Calculations on the band of the bend of OH bonded to two Zn (the higher in wavenumber of 2 such; one mode per cell) at the reacting site after the step O-MoO2Cl* + H2O → O-MoO2(OH)* + HCl (earlier: MoO2Cl2 binds at O-H and loses Cl as HCl) on a-InGaZnO4 with 6.9 surface OH sites per nm² (computational cell 1.2 nm² in area) with rev-vdW-DF2 (remark: such values missed their lab check in r2SCAN+rVV10; one small patch, and a learned potential made the glass; the product may have lower forms) yield an ω_harm of 983 cm-1. With r2SCAN+rVV10, we obtain for the band of the C-H stretch of CH3 bonded to N (the lower in wavenumber of 2 such; one mode per cell) at the reacting site after the step SiMe3(NMe2) → SiMe3* + NMe2* on clean Mo(110) (computational cell 1.1 nm² in area) (remark: such values missed their lab check in r2SCAN+rVV10; the product may have lower forms) an ω_harm of 2867 cm-1, an anharmonic frequency (Morse estimate) of 2713 cm-1 and a harmonic frequency of the deuterated isotopologue (D replacing H) of 2070 cm-1. Calculations on N on Ge's site next to interstitial O in diamond-cubic Ge (Fd-3m) (at the measured lattice, charge 0, C1 symmetry, local vibrational mode: the 3rd highest of 4) with r2SCAN meta-GGA (remark: the cell may be too small) yield a harmonic vibrational wavenumber of 539 cm-1, a vibrational wavenumber in the harmonic approximation using a cell with 64 sites and a single k point of 524 cm-1 and a ν̃_harm (¹⁴N → ¹⁵N at the defect's N) of 522 cm-1. Calculations on a beryllium monovacancy next to a boron-for-beryllium substitution (V_Be–B_Be) in wurtzite BeO (charge -1, Cs symmetry, local vibrational mode: the only one, mainly a stretch of O-B) with RPBE at r2SCAN's lattice (remark: its lab check passed, but had no case like this; may lie within the host's longitudinal optical band) yield a harmonic vibrational wavenumber of 1129 cm-1. With HSE06 hybrid DFT, we obtain for C on S's site next to C on S's site in 2H-WS2 (P63/mmc) (2H polytype, at the measured lattice, charge -2, D3h symmetry, local vibrational mode: the 3rd highest of 5, shared by the defect's C and C) a harmonic vibrational wavenumber of 708 cm-1. Calculations on the band of the O-H stretch of hydrogen-bonded OH bonded to Hf and Si (one mode per cell) at the reacting site after the step O-H* + (O)2Hf(NEtMe)2* → (O)3Hf(NEtMe)* + HNEtMe (earlier: Hf(NEtMe)4 binds at O-H and loses NEtMe as HNEtMe, then the grafted group loses NEtMe as HNEtMe to another O-H) on a-SiO2 with 4.1 surface OH sites per nm² (computational cell 1.5 nm² in area) with DFT (PBEsol) (remark: such values missed their lab check in r2SCAN+rVV10; one small patch, and a learned potential made the glass; the product may have lower forms) yield an ω_harm of 3323 cm-1. Calculations on a zinc-for-gallium substitution next to a silicon-for-gallium substitution (Zn_Ga–Si_Ga) in CuAu-type InGaAs2 (In and Ga in alternate (001) planes (the real alloy is mostly random), charge 0, Cs symmetry, local vibrational mode: the 3rd highest of 3) with RPBE at r2SCAN's lattice yield a vibrational wavenumber in the harmonic approximation using a cell with 64 sites and a single k point of 348 cm-1. Calculations on a silicon-for-hafnium substitution next to a silicon-for-hafnium substitution (Si_Hf–Si_Hf) in polar orthorhombic HfO2 (#29) (charge -2, C1 symmetry, local vibrational mode: the 3rd highest of 7) with RPBE at r2SCAN's lattice (remark: its lab check passed, but had no case like this) yield a harmonic vibrational wavenumber of 867 cm-1. With r2SCAN meta-GGA, we obtain for a phosphorus-for-silicon substitution next to a boron-for-silicon substitution (P_Si–B_Si) in hafnon (HfSiO4) (charge 0, Cs symmetry, local vibrational mode: the 6th highest of 6, mostly of atoms other than the defect's P and B, in a phonon gap) (remark: its lab check passed, but had no case like this) a harmonic vibrational wavenumber of 747 cm-1. Calculations on the band of the antisymmetric As-H stretch of AsH2 bonded to Si (one mode per cell) at the reacting site after the step AsH3(g) → AsH2* + H* (at the two atoms of one dimer (bare Si and bare Si)) on clean 2×1-reconstructed Si0.25Ge0.75(001) surface (computational cell 2.5 nm² in area) with DFT (PBEsol) (remark: the product may have lower forms) yield an ω_harm of 2078 cm-1. With r2SCAN meta-GGA, we obtain for Sn on C's site next to interstitial C in C (Fd-3m) (charge +1, Cs symmetry, local vibrational mode: the 2nd highest of 4 found about its light atoms) (remark: the defect has a further local mode, which wasn't calculated) a harmonic vibrational wavenumber of 1702 cm-1 and a harmonic frequency with ¹³C substituted for ¹²C at the defect C atom of 1670 cm-1. With RPBE, we obtain for O on Se's site next to interstitial H in 2H-WSe2 (P63/mmc) (2H polytype, at the measured lattice, charge 0, C3v symmetry, local vibrational mode: the highest of 4, mainly a stretch of O-H) a vibrational wavenumber in the harmonic approximation using a cell with 72 sites and a single k point of 3132 cm-1. With r2SCAN+rVV10, we obtain for the band of the bend of CH bonded to two C and Ru (mixed with the C-C stretch of CH bonded to two C and Ru; the 4th highest in wavenumber of 6 such; 2 modes per cell) at the reacting site after the step RuCp2 → Ru(C5H5)* + C5H5* on bare Ir(111) (1.0 nm² cell) (remark: such values missed their lab check in r2SCAN+rVV10; the product may have lower forms) an intensity-weighted centroid of the harmonic frequencies of 1019 cm-1 and a harmonic frequency of the deuterated isotopologue (D replacing H) of 781 cm-1. With DFT (PBEsol), we obtain for the band of the Hf-Cl stretch of Cl bonded to Hf and W (one mode per cell) at the reacting site after the step HfCl4 → HfCl3* + Cl* on bare W(110) (1.1 nm² cell) (remark: such values missed their lab check in r2SCAN+rVV10; the product may have lower forms) an ω_harm of 302 cm-1. Calculations on a hydrogen interstitial defect next to a chlorine-for-selenium substitution (H_i–Cl_Se) in zincblende ZnSe (charge 0, C2v symmetry, local vibrational mode: the 3rd highest of 4, a bend or wag of H across its bonds to Zn and Zn) with RPBE at r2SCAN's lattice yield a vibrational wavenumber in the harmonic approximation using a cell with 64 sites and a single k point of 547 cm-1. With RPBE at r2SCAN's lattice, we obtain for a nitrogen-for-oxygen substitution next to a lithium-for-gallium substitution (N_O–Li_Ga) in beta-Ga2O3 (#12) (charge +1, at a 3-fold site of O and a 4-fold site of Ga, C1 symmetry, local vibrational mode: the only one, mainly a stretch of O-N) (remark: its lab check passed, but had no case like this) a harmonic vibrational wavenumber of 1282 cm-1. With PBEsol at r2SCAN's lattice, we obtain for a silicon-for-lanthanum substitution (Si_La) in A-type La2O3 (charge -1, Cs symmetry, local vibrational mode: the highest of 2, mainly a stretch of O-Si) (remark: its lab check passed, but had no case like this; the structure may be metastable in r2SCAN) a harmonic vibrational wavenumber of 632 cm-1. Calculations on a silicon-for-germanium substitution next to an aluminum-for-germanium substitution (Si_Ge–Al_Ge) in α-quartz GeO2 (charge -1, C1 symmetry, local vibrational mode: the 9th highest of 11, in a phonon gap) with r2SCAN meta-GGA (remark: its lab check passed, but had no case like this) yield a harmonic vibrational wavenumber of 393 cm-1 and an ω_harm (defect ²⁸Si → ³⁰Si) of 391 cm-1. With HSE06 at r2SCAN's lattice, we obtain for a silicon-for-gallium substitution next to a cadmium-for-gallium substitution (Si_Ga–Cd_Ga) in wurtzite GaN (#186) (charge 0, C1 symmetry, local vibrational mode: the highest of 10 found about its light atoms, mainly a stretch of N-Si) (remark: the defect has a further local mode, which wasn't calculated) a harmonic vibrational wavenumber of 864 cm-1. With r2SCAN meta-GGA, we obtain for a hydrogen interstitial defect next to a fluorine-for-oxygen substitution (H_i–F_O) in zircon-type ZrSiO4 (charge 0, C1 symmetry, local vibrational mode: the highest of 4, mainly a stretch of Si-H) a harmonic vibrational wavenumber of 2345 cm-1, a harmonic wavenumber with deuterium substituted for the hydrogen atom of the defect of 1686 cm-1 and a harmonic vibrational frequency with silicon-30 substituted for silicon-28 at a site 1.46 Å from the defect's hydrogen atom of 2343 cm-1. With HSE06 at r2SCAN's lattice, we obtain for a sulfur-for-silicon substitution (S_Si) in 4H-SiC (#186) (4H polytype, charge +2, C3v symmetry, local vibrational mode: the 2nd highest of 3, mostly of atoms other than the defect's S, 2-fold degenerate, in a phonon gap) (remark: its lab check passed, but had no case like this) a harmonic vibrational wavenumber of 716 cm-1. Calculations on the band of the antisymmetric W-F stretch of F bonded to W (one mode per cell) at the reacting site before the step WF4* → WF3* + F* (earlier: WF6 dissociates at its bond to F, then the fragment gives F to the face) on clean Ru(0001) (computational cell 1.0 nm² in area) with rev-vdW-DF2 (remark: such values missed their lab check in r2SCAN+rVV10) yield an ω_harm of 648 cm-1. With DFT (PBEsol), we obtain for the band of the antisymmetric N-H stretch of weakly hydrogen-bonded NH2 bonded to Si (one mode per cell) at the reacting site before the step N-H* + B2H6 → N-B2H5* + H2 on β-Si3N4(0001) with NH2 and NH coverages of 6.0 and 6.0 nm⁻² (computational cell 1.5 nm² in area) (remark: such values missed their lab check in r2SCAN+rVV10) an ω_harm of 3509 cm-1. With r2SCAN+rVV10, we obtain for the band of the skeletal bend at Al bonded to three F and three O (mixed with the motion of the slab's own bonds; Al-F stretch of F bonded to three Al; 2 modes per cell) on fluorinated α-Al2O3(1-102), with 8.2 terminal F and 8.2 bridging F per nm² (computational cell 1.2 nm² in area) (remark: such values missed their lab check in r2SCAN+rVV10; less sure, as it couples to atoms that were held) an intensity-weighted centroid of the harmonic frequencies of 587 cm-1.